First-principles data

| Crystal | Symmetry | Case | Method | Result |
|---|---|---|---|---|
| Ca2Ge7O16 | No. 117 | copper dopant on a calcium site | the study of a defect (r2SCAN, against HSE06's band edges) | defect formation energy E_f (EF at midgap, most favorable chemical potentials) 1.21 eV |
| cubic Na3PSe4 | - | arsenic dopant on a selenium site | the study of a defect (r2SCAN+rVV10, against HSE06's band edges, with one trapped carrier's self-interaction removed) | defect formation energy E_f (EF at midgap, most favorable chemical potentials) 1.31 eV |
| YScO3 | Ibca | interstitial S | the study of a defect (r2SCAN, against HSE06's band edges) | defect formation energy E_f (EF at midgap, most favorable chemical potentials) 3.48 eV; midgap interstitial formation energy E_form relative to the elemental phase 3.04 eV |
| Cu2ZnSiTeSe3 | No. 8 | iron dopant on a copper site | the study of a defect (r2SCAN, against HSE06's band edges) | defect formation energy E_f (EF at midgap, most favorable chemical potentials) 0.93 eV |
| B2C18O4F12 | No. 14 | interstitial sulfur atom | the study of a defect (r2SCAN+rVV10, against HSE06's band edges) | defect formation energy E_f (EF at midgap, most favorable chemical potentials) 0.78 eV; midgap interstitial formation energy E_form relative to the elemental phase 0.78 eV |
| Sc3IrO6 | No. 148 | oxygen self-interstitial | the study of a defect (r2SCAN, against HSE06's band edges) | defect formation energy E_f (EF at midgap, most favorable chemical potentials) 0.65 eV; midgap interstitial formation energy E_form relative to the elemental phase -0.78 eV; formation energy of the defect on its preferred site (Fermi level at midgap, most favourable chemical potentials) 0.65 eV |
| Cd3Se2S | No. 9 | interstitial silver atom | the study of a defect (r2SCAN+rVV10, against HSE06's band edges) | defect formation energy E_f (EF at midgap, most favorable chemical potentials) 0.65 eV; midgap interstitial formation energy E_form relative to the elemental phase 0.65 eV |
| Ti3W2O12 | No. 60 | interstitial lithium atom | the study of a defect (r2SCAN, against HSE06's band edges, with one trapped carrier's self-interaction removed) | defect formation energy E_f (EF at midgap, most favorable chemical potentials) -1.03 eV; midgap interstitial formation energy E_form relative to the elemental phase -3.76 eV |
| MgCdS2 | No. 115 | thallium dopant on a cadmium site | the study of a defect (r2SCAN, against HSE06's band edges) | defect formation energy E_f (EF at midgap, most favorable chemical potentials) 0.31 eV |
| Ba2Si3O8 | No. 4 | interstitial zinc atom | the study of a defect (r2SCAN, against HSE06's band edges) | defect formation energy E_f (EF at midgap, most favorable chemical potentials) 1.27 eV; midgap interstitial formation energy E_form relative to the elemental phase 1.27 eV |
| PbS2 | No. 140 | interstitial copper atom | the study of a defect (r2SCAN, against HSE06's band edges) | defect formation energy E_f (EF at midgap, most favorable chemical potentials) 1.41 eV; midgap interstitial formation energy E_form relative to the elemental phase 0.84 eV |
| Al2BiP | I-42d | interstitial H | the study of a defect (r2SCAN+rVV10, against HSE06's band edges) | defect formation energy E_f (EF at midgap, most favorable chemical potentials) 1.33 eV |